* Si: the Si(001) surface with 1 Cl, 1 Ge and 3 Si added, structure 952b91: r2SCAN energy relative to the starting structure -0.28 eV